First-principles data

## amorphous Si3N4 with 4.3 NH2/nm² and 4.3 NH/nm² vs amorphous SiO2 with 4.1 OH/nm², initial uptake of tricarbonyl(trimethylenemethane)ruthenium after the inhibitor trimethoxy(propyl)silane (100 Pa; a full layer wherever it stays), P_prec = 10 Pa
transition-state theory on ωB97M-V//r2SCAN+rVV10 (no better than guessing on published processes) results
remark: r2SCAN+rVV10 missed its lab check on sticking probabilities; first steps on ideal surfaces, not a film's selectivity; one patch of a glass that a learned potential made; the limits are for a further step that takes 1 s or no time; the reference surface relaxed to a lower form; the slab has a lower form; this approach missed its lab check on selectivity
lower limit of log10 of the uptake rate on Si3N4 over that on SiO2 (150 °C): -6.0
lower limit of log10 of the uptake rate on Si3N4 over that on SiO2 (250 °C): -5.3
lower limit of log10 of the uptake rate on Si3N4 over that on SiO2 (350 °C): -5.0
upper limit of log10 of the uptake rate on Si3N4 over that on SiO2 (150 °C): -4.7
upper limit of log10 of the uptake rate on Si3N4 over that on SiO2 (250 °C): -2.6
upper limit of log10 of the uptake rate on Si3N4 over that on SiO2 (350 °C): 0.0